Calculated properties

According to RPBE//rev-vdW-DF2, surface-bound MoOBr$_2$ on silicon-terminated tetragonal MoSi$_2$(112) (remark: the same calculation in rev-vdW-DF2 missed its lab check; some starts fell apart, so it may be short-lived) has an adsorption energy (negative if bound) of -2.73 eV and a formation energy (against Mo(s), HBr(g), H2O(g) and H2(g)) of -2.32 eV.
At the r2SCAN level, an O atom (bonded to 3 In; 2.67 Å from the defect) at interstitial H (charge -1; as a hydroxyl; nearest metals In at 2.3 Å, Zn at 2.4 Å, In at 2.5 Å, Zn at 2.5 Å and In at 2.7 Å) in amorphous 4:1:1 indium-gallium-zinc oxide (remark: such values missed their lab check; a learned potential made the glass; it may ionize in a larger cell; metals trap two of the electrons, and in HSE06 such forms are almost never as stable as charge +1) shows a quadrupole coupling C_Q of ¹⁷O of 4.10 MHz and a field-gradient asymmetry η of 0.48.
According to HSE06 on r2SCAN geometries, an O atom (bonded to 2 In, 1 Ga and 1 Zn at 1.86 to 2.29 Å) in amorphous InGaZnO$_4$ (a-InGaZnO$_4$) (defect-free, melt-quenched sample 1) (remark: such values missed their lab check; a learned potential made the glass) has a quadrupole coupling C_Q of ¹⁷O of -2.27 MHz.
According to ωB97M-V/SMD//B3LYP-D4, the aqueous cleavage of the Y-O bond of YCl2(H2O)-OY(OH)2(H2O) (a cluster model of Y2O3) by HF2⁻ (3 further explicit waters, etchant at 1 mol/L, a path on which the metal first binds the new group) (remark: this method missed its lab check; the change with temperature is unreliable; the metal has fewer neighbors than in many solids, so may react far more easily than its film; the metal may hold too few waters; ωB97M-V's barriers on metals are below measured ones; forms with a further bridge, which can be much lower, were left out) has a Gibbs energy barrier at 80 °C (largest rise from the reactants or any minimum reached first) of 52.8 kJ/mol and a log10 of the Eyring rate per bond in s⁻¹ (80 °C, 1 mol/L of etchant) of 5.1.
At the r2SCAN level, a Zn atom (bonded to 4 O; 2.91 Å from the defect) at interstitial H (charge -1; as a hydroxyl; nearest metals Zn at 2.3 Å, Zn at 2.5 Å, Zn at 2.6 Å, In at 2.9 Å and Zn at 2.9 Å) in amorphous 1:1:2 indium-gallium-zinc oxide (remark: not checked against measurements; a learned potential made the glass; it may ionize in a larger cell; metals trap two of the electrons, and in HSE06 such forms are almost never as stable as charge +1; includes a lasting rearrangement of the glass; without the cell's charged background, about 0.2 eV higher per unit of positive charge; with the core hole its sign may differ) shows an initial-state Zn 1s binding-energy shift (relative to its element's mean in the defect-free film) of -0.07 eV and an initial-state Zn 1s binding-energy shift (relative to the same atom without the defect) of -0.01 eV.
At the rev-vdW-DF2 level, the band of the bend of OH bonded to two Al and Hf (mixed with the skeletal bend at CH bonded to two C; the 3rd highest in wavenumber of 3 such; 3 modes per cell) at the reacting site after the step O-H* + Hf(MeCp)2Me(OMe) → O-Hf(MeCp)2(OMe)* + CH4 on hydroxylated α-Al$_2$O$_3$(0001) with a bridging OH density of 15.3 nm⁻² (slab model with a cell area of 1.4 nm²) (remark: not checked against measurements; the product may have lower forms) shows an infrared intensity (per cell, field normal to the surface) of 14 km/mol.
At the LDA level, polar orthorhombic (Pca21) HfO2 with Pb on 6.25% of the cation sites and compensating vacancies on 3.12% of the O sites (stress-free, one quasi-random Hf30Pb2O62 cell, uniform polarization reversal with oxygen crossing the cation planes, through Pbcm) (remark: not checked against measurements) shows a switching barrier of 138.3 meV per formula unit, an energy of the reversed state relative to the start, with the dopants left in place of 0.1 meV per formula unit and a spontaneous polarization (half the charge switched along c) of 63.9 μC/cm².
At the harmonic transition-state theory on optB88-vdW//rev-vdW-DF2 level, the reaction Mo(PhEt)2* → Mo(cyclo[C(CHCH3)CHCHCHCHCH])(PhEt)* + H* on Mo(110) precovered with 4.6 NH per nm² (1.75 nm² cell, PhEt: ethylbenzene) (remark: the same calculation in rev-vdW-DF2 missed its lab check on clean surfaces' barriers; any barrier to entering the layer is left out; may be too fast, as any rise to the separated fragments isn't counted) shows a log10 of the reaction probability per collision from the gas (300 °C, if the layer doesn't block it) of 0.0.
According to HISS + one-dimensional multiphonon theory with HSE06 coupling, interstitial Hf in monoclinic HfO$_2$ (space group P2$_1$/c) (spin-polarized, total moment 1 μB at charge state +1 and 0 μB at charge state 0, not the lowest-energy structure but a metastable one at charge state +1) (remark: near or past the s-wave limit, so it only shows fast capture; depends on where the coupling is taken; such values missed their lab check badly, and real capture can be far faster) has a direct multiphonon capture cross-section at 300 K (electron capture at charge +1) of 5e-14 cm².
According to r2SCAN + spin-orbit coupling + Boltzmann transport with a constant relaxation time, SrNiGe$_2$ (space group Cmcm) (structure optimized with r2SCAN, axes chosen so that b > a > c) (remark: the same calculation in r2SCAN missed its lab check on Hall coefficients for a constant mean free path; a component's sign depends on the scattering that is assumed; so anisotropic that a polycrystal's value can lie far from the mean) has an ordinary weak-field Hall coefficient at 295 K (negative if electron-like) (field along a) of 3.36 ×10⁻¹⁰ m³/C, an ordinary weak-field Hall coefficient at 295 K (negative if electron-like) (field along b) of 0.400 ×10⁻¹⁰ m³/C, an ordinary weak-field Hall coefficient at 295 K (negative if electron-like) (field along c) of 0.451 ×10⁻¹⁰ m³/C and an ordinary weak-field Hall coefficient at 295 K (negative if electron-like) (averaged over directions) of 1.40 ×10⁻¹⁰ m³/C.
At the HSE06 on r2SCAN geometries level, an O atom (bonded to 4 In; 2.95 Å from the defect) at interstitial H (charge +1; as a hydroxyl; nearest metals In at 2.6 Å, In at 2.7 Å, In at 2.9 Å, In at 3.0 Å and In at 3.2 Å) in amorphous InZnO_x (In/Zn = 5/1) (remark: such values missed their lab check; a learned potential made the glass) shows a quadrupole coupling C_Q of ¹⁷O of 3.15 MHz.
At the RPBE//rev-vdW-DF2 level, cyclo[C(C(CH)(CH$_3$))CHCHC(CH$_2$)CHCH]* → cyclo[C(C(C)(CH$_3$))CHCHC(CH$_2$)CHCH]* + H* on Ru(10$\bar{1}$1) (remark: not checked against measurements) shows a reaction energy (each species adsorbed separately) of -0.25 eV.
According to r2SCAN+rVV10, the etch step (*Si)(*SiH)SiF2 + H2O(g) → (*Si)SiF2(OH) + *SiH2 (H2O breaking the Si-Si chain bond; once the site has reacted with 1 HF) on Si(110) terminated with one H per outermost Si atom (in-plane supercell area: 1.25 nm2) has a length of the new Si-O bond in the product of 1.66 Å and a length of the new Si-H bond in the product of 1.49 Å.
According to ωB97M-V//ωB97X-D3(BJ), the gas-phase dissociative electron attachment e⁻ + GaHEt2 → GaHEt⁻ + C2H5 (remark: not checked against measurements) has a thermochemical threshold energy at 0 K of 1.90 eV.
According to PBEsol ΔSCF on r2SCAN+rVV10 geometries, a Mo atom (bonded to 2 O and 2 Cl, and to O of the surface) of intact adsorbed MoO2Cl2 on MgO(100) (clean surface) (adsorbed at an areal density of 0.71/nm²) (remark: its lab check passed, but had no case like this; its calibration, in a metal, may not carry over; a bond of the surface opens; less sure, as electrons probably drifted into a level that the hole pulls down; functionals disagree widely; less sure for a transition metal in a compound) has a core-level Mo 3d5/2 binding energy (from the vacuum level of the adsorbate-free surface, calibrated to one measured line) of 236.29 eV.
According to PBE0-D3(BJ), gaseous SiH3Br has a dipole moment of 1.25 D, a HOMO energy of -8.46 eV, a calculated HOMO-LUMO gap of 7.80 eV, a zero-point energy of 67.2 kJ/mol and a standard entropy at 298 K of 263 J/(mol K).